Calculated properties

| compound | symmetry | method | result |
|---|---|---|---|
| Rb2Hg2PdBr2Cl6 | No. 12 | r2SCAN+rVV10 | mean Bader basin volume (Rb) 26.8 Å³; mean Bader basin volume (Hg) 22.6 Å³; mean Bader basin volume (Pd) 19.0 Å³; mean Bader basin volume (Br) 34.8 Å³; mean Bader basin volume (Cl) 29.1 Å³ |
| MgS | P63mc | DFT-r2SCAN | mean Bader basin volume (Mg) 6.3 Å³; mean Bader basin volume (S) 39.0 Å³ |
| Ag2ZnGa | Imm2 | DFT-r2SCAN | mean Bader basin volume (Ag) 17.5 Å³; mean Bader basin volume (Zn) 14.1 Å³; mean Bader basin volume (Ga) 15.8 Å³ |
| TaRuIrZn | No. 216 | DFT-r2SCAN | mean Bader basin volume (Ta) 12.1 Å³; mean Bader basin volume (Ru) 16.5 Å³; mean Bader basin volume (Ir) 19.5 Å³; mean Bader basin volume (Zn) 10.5 Å³ |
| NiRh2ZnC | No. 123 | DFT-r2SCAN | mean Bader basin volume (Ni) 10.6 Å³; mean Bader basin volume (Rh) 15.2 Å³; mean Bader basin volume (Zn) 11.8 Å³; mean Bader basin volume (C) 7.2 Å³ |
| MoPt2 | No. 63 | DFT-r2SCAN | mean Bader basin volume (Mo) 12.6 Å³; mean Bader basin volume (Pt) 16.5 Å³ |
| Cs2LiNp3S8 | No. 1 | r2SCAN+rVV10 | mean Bader basin volume (Cs) 39.0 Å³; mean Bader basin volume (Li) 4.1 Å³; mean Bader basin volume (Np) 18.8 Å³; mean Bader basin volume (S) 33.4 Å³ |
| RbAm2Cl8 | No. 12 | r2SCAN+rVV10 | mean Bader basin volume (Rb) 26.5 Å³; mean Bader basin volume (Am) 18.2 Å³; mean Bader basin volume (Cl) 27.4 Å³ |
| MnRh14Zn | No. 38 | DFT-r2SCAN | mean Bader basin volume (Mn) 10.1 Å³; mean Bader basin volume (Rh) 14.2 Å³; mean Bader basin volume (Zn) 10.7 Å³ |
| NiRh2In3 | P-3m1 | DFT-r2SCAN | mean Bader basin volume (Ni) 13.8 Å³; mean Bader basin volume (Rh) 18.2 Å³; mean Bader basin volume (In) 15.5 Å³ |
| C13H4BF10NO2S | No. 2 | r2SCAN+rVV10 | mean Bader basin volume (C) 8.8 Å³; mean Bader basin volume (H) 5.1 Å³; mean Bader basin volume (B) 2.5 Å³; mean Bader basin volume (O) 18.6 Å³; mean Bader basin volume (N) 15.2 Å³; mean Bader basin volume (S) 5.6 Å³ |
| Li2FePuO6 | No. 146 | r2SCAN+U | mean Bader basin volume (Li) 3.1 Å³; mean Bader basin volume (Fe) 7.5 Å³; mean Bader basin volume (Pu) 13.0 Å³; mean Bader basin volume (O) 13.4 Å³ |